compound & symmetry & system & theory & remark & γ$_{surf}$ [J m-2] & experiment \\
\hline
barium bromide (BaBr$_4$) & P$\bar{1}$, #2 & (11$\bar{1}$) face & r2SCAN+rVV10 & - & 0.23 & - \\
intermetallic Ti$_6$Ni$_7$Ga$_{16}$ & Fm$\bar{3}$m, #225 & (110) face, spin polarization neglected & r2SCAN meta-GGA & - & 1.41 & - \\
Ta2V3Si & P63/mmc & (21-30) surface & r2SCAN meta-GGA & - & 2.82 & - \\
cobalt beryllium germanide (Co$_4$Be$_3$Ge) & P4/mmm, #123 & (111) face, spin polarization neglected & r2SCAN+rVV10 & - & 3.07 & - \\
copper rhodium telluride (CuRhTe$_4$) & P2/m, #10 & (100) face & r2SCAN+rVV10 & - & 0.39 & - \\
CaTlBi2 & P4/mmm & (211) surface & r2SCAN+rVV10 & perhaps lowered by a distortion & 0.52 & - \\
intermetallic Nb$_4$W$_5$ & I4/mmm, #139 & (105) face & r2SCAN meta-GGA & - & 3.32 & - \\
intermetallic Cs$_4$KBi$_4$ & C2/m, #12 & (100) face & r2SCAN+rVV10 & - & 0.20 & - \\
titanium gallium oxide (Ti$_2$GaO) & P6$_3$/mmc, #194 & (10$\bar{1}$1) face & r2SCAN meta-GGA & - & 1.44 & - \\
intermetallic MoRu$_2$ & Cmcm, #63 & (001) face & r2SCAN meta-GGA & - & 2.45 & - \\
Zr5Pt3 & P63/mcm & (11-22) surface & r2SCAN meta-GGA & - & 1.74 & - \\
niobium tin hydride (Nb$_3$SnH) & Ama2, #40 & (001) face & r2SCAN meta-GGA & - & 2.09 & - \\
AgCu2PTe4 & I-42m & (105) surface & r2SCAN+rVV10 & - & 0.50 & - \\
intermetallic YHf$_3$Ir$_2$ & Fd$\bar{3}$m, #227 & (110) face & r2SCAN meta-GGA & - & 1.55 & - \\
ω-Zr & P6/mmm, #191 & (21$\bar{3}$1) face & r2SCAN meta-GGA & - & 1.95 & Zr (α (hcp), P63/mmc): mean surface energy = 1.9 J/m² \\
niobium germanide (NbGe) & Immm, #71 & (031) face & r2SCAN meta-GGA & - & 1.77 & - \\
bismuth iridium selenide (BiIrSe) & P2$_1$3, #198 & (210) face & r2SCAN meta-GGA & - & 0.97 & - \\
Hf$_2$CAs & P6$_3$/mmc, #194 & (10$\bar{1}$1) face & r2SCAN meta-GGA & - & 1.84 & - \\
intermetallic HoRhSn & P$\bar{6}$2m, #189 & (10$\bar{1}$1) face & r2SCAN meta-GGA & - & 1.35 & - \\
intermetallic Th$_2$Hg & I4/mcm, #140 & (111) face & r2SCAN meta-GGA & - & 1.13 & - \\
CaTe$_2$O$_5$ & P2$_1$/c, #14 & (100) face & r2SCAN+rVV10 & - & 0.46 & - \\
intermetallic Li$_3$Pd & Fm$\bar{3}$m, #225 & (221) face & r2SCAN meta-GGA & perhaps lowered by a distortion & 0.67 & - \\
Ba$_5$Sb$_2$O$_2$ & Ima2, #46 & (010) face & r2SCAN meta-GGA & - & 0.47 & - \\
intermetallic La$_3$Ga$_4$ & R$\bar{3}$, #148 & (21$\bar{3}$0) face & r2SCAN meta-GGA & - & 0.88 & - \\